First-principles data

We ran r2SCAN+rVV10 on the CuGaS2(103) (I-42d)/CuBSe2(103) (I-42d) interface and found that its separation work is 1.71 J m-2, its shortest interfacial contact distance is 1.93 Å and its interface dipole potential step is 0.48 eV. When I-42d CuGaS2(103) on I-42d CuInS2(103) is calculated with r2SCAN+rVV10, the separation work is 1.76 J m-2, the shortest interfacial contact distance is 2.30 Å and the interface dipole potential step is -0.21 eV.